First-principles data

compound  symmetry  case  method  remark  result  expt.
Ba₂AgF₈  #71  -  DFT (r2SCAN)  -  E_f -2.74 eV atom⁻¹  -
hexagonal WC  P-6m2  -  DFT (r2SCAN)  -  theoretical band gap 0.00 eV  band gap 0 eV (a metal, no gap)
CaBi2Te4  R-3m  at 300 K  r²SCAN+rVV10  -  cutoff frequency for 50% of the phonon heat transport 32 cm^-1; cutoff frequency for 90% of the phonon heat transport 70 cm^-1  -
Sr₂ScAlSe₅  #36  p-type carriers  HSE06 + spin-orbit coupling  -  900 K Seebeck coefficient when doped to 1e+18 carriers per cubic centimeter 664 uV/K; 900 K Seebeck coefficient when doped to 1e+19 carriers per cubic centimeter 466 uV/K; 900 K Seebeck coefficient when doped to 1e+20 carriers per cubic centimeter 273 uV/K; 900 K Seebeck coefficient when doped to 1e+21 carriers per cubic centimeter 110 uV/K  -
Ba₂Mg(BO₃)₂  #166  at T = 600 K  DFT (r2SCAN)  -  cutoff frequency for 50% of the phonon heat transport 87 cm^-1; cutoff frequency for 90% of the phonon heat transport 299 cm^-1  -
Ir₂Se₃  #167  electrons as charge carriers  r²SCAN + spin-orbit coupling  The undoped crystal's own electrons and holes change the coefficient by 10 μV/K or more up to 10¹⁸ per cm³ at 600 K and up to 10²⁰ at 900 K, and the second set's often at heavier doping and lower temperature too. Those values, of which some even have their sign reversed, hang on the gap, and on giving electrons and holes the same relaxation time. r2SCAN usually makes a gap too narrow. HSE06 gives these bands a gap of 1.07 eV  900 K Seebeck coefficient when doped to 1e+18 carriers per cubic centimeter 15 uV/K; 900 K Seebeck coefficient when doped to 1e+19 carriers per cubic centimeter -183 uV/K; 900 K Seebeck coefficient when doped to 1e+20 carriers per cubic centimeter -376 uV/K; 900 K Seebeck coefficient when doped to 1e+21 carriers per cubic centimeter -205 uV/K  -
CdIn₂Se₄  #121  -  r²SCAN+rVV10  -  ΔE_hull 0.0 meV per atom; E_coh per atom 3.20 eV atom⁻¹; D_calc 5.50 g/cm^3  CdIn2Se4 (tetragonal pseudocubic, P-42m): density 5.54 g/cm³
BaCl₂·2H₂O  #14  p-type carriers  r²SCAN + spin-orbit coupling  The holes are so heavy that they may hop rather than move in bands, which the calculation assumes  max. power factor/τ (T = 300 K) 4.6 ×10¹⁰ W/(m K² s); max. power factor/τ (T = 600 K) 6.2 ×10¹⁰ W/(m K² s); max. power factor/τ (T = 900 K) 6.6 ×10¹⁰ W/(m K² s)  -
LaSb5O12  R-3m  holes  r²SCAN + spin-orbit coupling  -  300 K Seebeck coefficient when doped to 1e+18 carriers per cubic centimeter 720 uV/K; 300 K Seebeck coefficient when doped to 1e+19 carriers per cubic centimeter 522 uV/K; 300 K Seebeck coefficient when doped to 1e+20 carriers per cubic centimeter 323 uV/K; 300 K Seebeck coefficient when doped to 1e+21 carriers per cubic centimeter 124 uV/K  -
natroxalate (Na₂C₂O₄)  -  -  DFT (r2SCAN)  -  averaged Na self-IFC 56 N/m; averaged C self-IFC 860 N/m; averaged O self-IFC 415 N/m  -
3R-GaSe  -  -  r²SCAN and r²SCAN+rVV10  -  max. EO coefficient r_ij 2.14 pm/V; largest EO figure of merit n³r 43.2 pm/V; maximum n³r/ε with ε along the applied field 4.20 pm/V  -
Rb₂O₂H₂SeCl₄  #36  p-type carriers  HSE06 + spin-orbit coupling  -  900 K Seebeck coefficient when doped to 1e+18 carriers per cubic centimeter 740 uV/K; 900 K Seebeck coefficient when doped to 1e+19 carriers per cubic centimeter 542 uV/K; 900 K Seebeck coefficient when doped to 1e+20 carriers per cubic centimeter 344 uV/K; 900 K Seebeck coefficient when doped to 1e+21 carriers per cubic centimeter 152 uV/K  -
Ba₂ZnPN  #11  -  r²SCAN+rVV10  -  square root of the a-axis mean-square displacement of P at 298 K 0.102 Å; √⟨u_b²⟩ of P at 298 K 0.086 Å; rms thermal displacement of P atoms parallel to c at 298 K 0.120 Å; square root of the a-axis mean-square displacement of N at 298 K 0.099 Å; √⟨u_b²⟩ of N at 298 K 0.108 Å; rms thermal displacement of N atoms parallel to c at 298 K 0.124 Å  -
AlTa3(PO4)6  R3  holes  r²SCAN + spin-orbit coupling  The holes are so heavy that they may hop rather than move in bands, which the calculation assumes  900 K Seebeck coefficient when doped to 1e+18 carriers per cubic centimeter 815 uV/K; 900 K Seebeck coefficient when doped to 1e+19 carriers per cubic centimeter 617 uV/K; 900 K Seebeck coefficient when doped to 1e+20 carriers per cubic centimeter 418 uV/K; 900 K Seebeck coefficient when doped to 1e+21 carriers per cubic centimeter 219 uV/K  -
MnV(P2O7)2  P1  -  r²SCAN+U  without LO-TO splitting  highest-frequency Γ mode without LO–TO splitting 1252 cm^-1  -
LaIrAs  #109  -  DFT (r2SCAN)  -  E_f -1.17 eV atom⁻¹  -
PdO2  P63mc  -  r²SCAN+rVV10  -  rms thermal displacement of Pd atoms parallel to c at 298 K 0.092 Å; rms vibrational amplitude of palladium in a direction perpendicular to c at 298 K 0.050 Å; rms thermal displacement of O atoms parallel to c at 298 K 0.097 Å; rms vibrational amplitude of oxygen in a direction perpendicular to c at 298 K 0.069 Å  -
FeV(P₂O₇)₂  #1  -  r²SCAN+U  -  E_f -2.31 eV atom⁻¹  -
ZnGa₂SeS₃  #1  p-type carriers  r²SCAN + spin-orbit coupling  -  maximum PF/τ at room temperature with a Seebeck coefficient of at least 100 μV/K in magnitude 13 ×10¹⁰ W/(m K² s)  -
delafossite AgAlO₂  #166  -  DFT (r2SCAN)  -  one-dimensional root-mean-square displacement of oxygen at 0 K 4.9 pm; one-dimensional root-mean-square displacement of oxygen at room temperature 6.8 pm; one-dimensional root-mean-square displacement of aluminum at 0 K 4.2 pm; one-dimensional root-mean-square displacement of aluminum at room temperature 6.3 pm; one-dimensional root-mean-square displacement of silver at 0 K 3.6 pm; one-dimensional root-mean-square displacement of silver at room temperature 7.7 pm  -
Be₂Si₂AsP₃  #5  at T = 600 K  DFT (r2SCAN)  -  lattice thermal conductivity along the a axis 34 W m-1 K-1; κ_lat (b axis) 33 W m-1 K-1; lattice thermal conductivity κ_l in the c direction 34 W m-1 K-1  -
BaAg₂O₄  #88  at T = 600 K  DFT (r2SCAN)  -  force from third-order IFCs as % of that from second-order IFCs at classical thermal displacements 23; four-phonon percentage of the total scattering rate of heat-carrying phonons 9; Wigner coherence term as a percentage of total κ_L 8  -
Tl₃AsO₄  #173  -  DFT (r2SCAN)  signs depend on the cell's orientation  second-harmonic generation coefficient d33 -9.95 pm/V; second-harmonic generation coefficient d31 2.04 pm/V  -
ZnSeO₄  #63  electrons as charge carriers  HSE06 + spin-orbit coupling  -  max. power factor/τ (T = 300 K) 2.6 ×10¹⁰ W/(m K² s); max. power factor/τ (T = 600 K) 7.3 ×10¹⁰ W/(m K² s); max. power factor/τ (T = 900 K) 13 ×10¹⁰ W/(m K² s)  -
BiMgO3  P21/c  holes  HSE06 + spin-orbit coupling  -  300 K Seebeck coefficient when doped to 1e+18 carriers per cubic centimeter 662 uV/K; 300 K Seebeck coefficient when doped to 1e+19 carriers per cubic centimeter 464 uV/K; 300 K Seebeck coefficient when doped to 1e+20 carriers per cubic centimeter 266 uV/K; 300 K Seebeck coefficient when doped to 1e+21 carriers per cubic centimeter 87 uV/K  -
Ag2NiMnO4  P2/m  -  r²SCAN+U  -  mass-specific isochoric heat capacity at 298 K 0.397 kJ/(kg K)  -
W₃MoSe₈  #187  at T = 600 K  r²SCAN+rVV10  -  median group velocity of heat-carrying phonons along the direction of highest thermal conductivity 2.3 km s⁻¹; τ_median of heat carriers along the axis of largest κ 23 ps  -
Cs₂KVF₆  #166  -  r²SCAN+U  -  √⟨u²⟩ per Cartesian component for Cs at 298 K 0.135 Å; √⟨u²⟩ per Cartesian component for K at 298 K 0.110 Å; √⟨u²⟩ per Cartesian component for V at 298 K 0.093 Å; √⟨u²⟩ per Cartesian component for F at 298 K 0.150 Å  -
CuAl₂CrTi₂S₈  #8  at T = 600 K  DFT (r2SCAN)  -  50% quantile of the κ_L-weighted phonon frequency distribution for a 100 nm grain size 63 cm^-1; 90% quantile of the κ_L-weighted phonon frequency distribution for a 100 nm grain size 144 cm^-1  -
FeB₄O₇  #11  -  hybrid DFT (HSE06)  -  optical dielectric constant 3.16; refractive index n 1.78; birefringence Δn 0.038; normal-incidence reflectance below the band gap 0.078; electronic polarizability 9.23 Å³ per formula unit  -
Ni₂GeSi  #11  -  DFT (r2SCAN)  -  square root of the a-axis mean-square displacement of Ni at 298 K 0.067 Å; √⟨u_b²⟩ of Ni at 298 K 0.078 Å; rms thermal displacement of Ni atoms parallel to c at 298 K 0.068 Å; square root of the a-axis mean-square displacement of Ge at 298 K 0.072 Å; √⟨u_b²⟩ of Ge at 298 K 0.070 Å; rms thermal displacement of Ge atoms parallel to c at 298 K 0.073 Å  -
VAs₂O₇  #4  -  r²SCAN+U and HSE06  -  maximum polar-mode LO frequency ω_LO 985 cm^-1  -